two hydrogen atoms substituting for one oxygen atom in a low-density amorphous InGaZnO4 model (5.24 g/cm³) (averaged over sites) was studied in DD-PBE0 (remark: a learned potential made the glass; not checked against measurements), where its Ec − ε(2+/0) equals 0.17 eV and its energy of the conduction band minimum relative to the (+2/0) transition level, after any downhill hop at each charge equals 0.30 eV.
Within RPBE ΔSCF on r2SCAN+rVV10 geometries, a surface Ti atom (bonded to 5 N, and to O of the adsorbate; 0.1 Å below the adsorbate-free surface's top heavy atom; one of 4 alike) beside intact adsorbed Mo(CO)6 on clean TiN(100) (surface concentration Γ = 0.86 nm⁻²) (remark: its lab check passed, but had no case like this; its calibration, in a metal, may not carry over) is found to have a BE(Ti 2p3/2) relative to the Fermi edge with single-line experimental calibration of 454.92 eV.
Within PBE0-D3(BJ)/SMD//B3LYP-D4, the aqueous cleavage of the Si-O bond of Si(OSiH3)2(OH)-OSiH3 (a cluster model of SiO2) by HCl (3 further explicit waters, etchant at 1 mol/L, its parts already together, direct path with no adduct) (remark: this method missed its lab check) is found to have a free energy of activation ΔG_act (25 °C, max. rise from reactants or any prior minimum) of 95.5 kJ mol⁻¹ and a log10(k_Eyring/s⁻¹) per bond at 25 °C with 1 mol/L pre-associated etchant of -3.9.
Tricarbonyl(trimethylenemethane)ruthenium adsorbed on amorphous TiO2 with 4.1 OH per nm² (1.46 nm² cell) was studied in r2SCAN+rVV10 (remark: one patch of a glass that a learned potential made), where its nearest-neighbour distance from the molecule's O to surface H equals 2.29 Å and its net Bader charge of the adsorbed molecule equals 0.00 e.
the gas-phase reaction SiMe3(tBu) → SiHMe3 + Me2C=CH2 was studied in ωB97M-V//PBE0-D3(BJ) (remark: not checked against measurements), where its reaction enthalpy at 298 K equals 105.6 kJ mol⁻¹, its Gibbs free energy change of the reaction at 298 K and 1 bar equals 53 kJ mol⁻¹, its Gibbs free energy change of the reaction at 500 K and 1 bar equals 16 kJ mol⁻¹ and its Gibbs free energy change of the reaction at 700 K and 1 bar equals -20 kJ mol⁻¹.
Within harmonic transition-state theory on optB88-vdW//rev-vdW-DF2, the reaction step Ta(NH2)Br3(ad) → Ta(HBr)(NH)Br2(ad) over ε-TaN(10-11) with nitrogen termination (remark: the same calculation in rev-vdW-DF2 missed its lab check on barriers; only an estimate, as no saddle converged) is found to have a base-10 logarithm of the forward reaction rate constant in s⁻¹ at 200 °C of -4.7, a base-10 logarithm of the forward reaction rate constant in s⁻¹ at 300 °C of -1.5, a base-10 logarithm of the forward reaction rate constant in s⁻¹ at 400 °C of 0.8 and a log10(k_rev/s⁻¹) at 300 °C of 7.7.
The reaction O-H* + Ru(PhEt)(Et-chd) → O-Ru(PhEt)(Et-chd·H)* (Ru(PhEt)(Et-chd) = (1-ethyl-1,4-cyclohexadiene)(ethylbenzene)ruthenium) at a full inhibitor layer of butylphosphonic acid (bound by BuPO3H2 + OH* → PC4H10O3* + H2O; 3.4 per nm²), less one molecule per cell, on amorphous SiO2 with 4.1 OH/nm² (1.45 nm² periodic slab, gas held at 10 Pa) was studied in transition-state theory on optB88-vdW//r2SCAN+rVV10 (remark: not checked against measurements; a spectator ligand has slipped on or left its metal; an unconfirmed saddle; one patch of a glass that a learned potential made; the product can fall back, so it assumes a further step that takes 1 s; the slab has a lower form; with estimated vibrations), where its log10 of the net turnover frequency in s⁻¹ at 150 °C, neglecting competing reactions equals -21.8, its log10 of the net turnover frequency in s⁻¹ at 250 °C, neglecting competing reactions equals -20.0 and its log10 of the net turnover frequency in s⁻¹ at 350 °C, neglecting competing reactions equals -19.5.
an interstitial C impurity in the subsurface of Mo(321) (stepped) (1.8 × 10¹⁴ C atoms/cm², most stable position down to a depth of 2.15 Å) was studied in rev-vdW-DF2, where its signed vertical distance of C above the clean slab's top atoms equals -2.56 Å, its C–Mo NN distance equals 1.98 Å and its Bader effective charge of C equals -1.36 e.